Calculations on a Cu_Cr center in tetragonal CrPt6In [#123] (substitution level 1/4) with HSE06 (remark: doubtful) yield a M_tot per cell of 12.57 Bohr magnetons. Calculations on a Ca_Ba^{×} center (site 1 of 2) in trigonal Ba3CaFe2O9 [#164] (30-atom simulation cell) with PBEsol+SOC yield a M_tot per cell of 0.007 Bohr magnetons, a maximum site-projected spin moment of 2.227 Bohr magnetons and a maximum absolute local orbital moment of 0.003 Bohr magnetons. With GGA-PBEsol, we obtain for a Na_Ca center in monoclinic Ca2MoO5 [#5] (substitution level 1/8) a M_tot per cell of 1 Bohr magnetons and a maximum site-projected spin moment of 0.443 Bohr magnetons. With GGA-PBEsol, we obtain for a Cu_Ag center (4-fold site) in tetragonal CaAg5F8 [#82] (substitution level 1/10) (remark: doubtful) a M_tot per cell of 0.011 Bohr magnetons and a degree of spin polarisation around E_F of 1.98 %. With GGA-PBEsol, we obtain for a Bi_Ti center in monoclinic MgTi2O5 (magnesium dititanate) [#15] (substitution level 1/12) a M_tot per cell of 1 Bohr magnetons and a maximum site-projected spin moment of 0.145 Bohr magnetons. With TM, we obtain for Cs substituting for K in K2H2FeOF5 [C2/c] (1 in 8) a M_tot per cell of 20 Bohr magnetons and a maximum site-projected spin moment of 4.173 Bohr magnetons. Calculations on a Pd_Si center (site 1 of 2) in keatite (silicon dioxide) (substitution level 1/12) with r2SCAN+rVV10 yield a M_tot per cell of 2 Bohr magnetons and a maximum site-projected spin moment of 0.752 Bohr magnetons. Calculations on a neutral O interstitial in BaMnS2O8 [P321] (36-atom cell) with BEEF-vdW yield a M_tot per cell of 15 Bohr magnetons and a maximum site-projected spin moment of 4.560 Bohr magnetons. With SCAN+rVV10, we obtain for Hg substituting for Ga (site 2 of 3) in In2Ga5Sb7 [I-4m2] (1 in 10) (remark: doubtful) a M_tot per cell of 0.346 Bohr magnetons and a maximum site-projected spin moment of 0.031 Bohr magnetons. With PBEsol+SOC, we obtain for a Co_Zn center in ilmenite zinc metastannate (x_Co = 25%) a M_tot per cell of 3.011 Bohr magnetons, a maximum site-projected spin moment of 2.583 Bohr magnetons and a maximum absolute local orbital moment of 0.159 Bohr magnetons. With GGA-PBEsol, we obtain for a Si_P center (site 1 of 2) in monoclinic NaYP2O7 (sodium yttrium pyrophosphate) [#4] (substitution level 1/8) a M_tot per cell of 1 Bohr magnetons and a maximum site-projected spin moment of 0.250 Bohr magnetons. Calculations on a Ca_K center (3-fold site) in orthorhombic K7NbAs4 [#31] (substitution level 1/14) with GGA-PBEsol yield a M_tot per cell of 1 Bohr magnetons and a maximum site-projected spin moment of 0.181 Bohr magnetons. With PBEsol+SOC, we obtain for a V_Ga^{×} center in tetragonal InGa2Al5N8 [#115] (32-atom simulation cell) a M_tot per cell of 3 Bohr magnetons, a maximum site-projected spin moment of 0.456 Bohr magnetons and a maximum absolute local orbital moment of 0.001 Bohr magnetons. With r²SCAN, we obtain for P substituting for O in alpha-Ga2O3 [R-3c] (1 in 24) a M_tot per cell of 1 Bohr magnetons and a maximum site-projected spin moment of 0.370 Bohr magnetons. Calculations on P substituting for O (site 6 of 8) in Ga3AlSiO8 [Cm] (1 in 16) with TPSS yield a M_tot per cell of 1 Bohr magnetons and a maximum site-projected spin moment of 0.343 Bohr magnetons. With r2SCAN+rVV10, we obtain for a Ga_Zr center in monoclinic ZrS3 (zirconium trisulfide) [#11] (substitution level 1/8) a M_tot per cell of 1 Bohr magnetons and a maximum site-projected spin moment of 0.140 Bohr magnetons.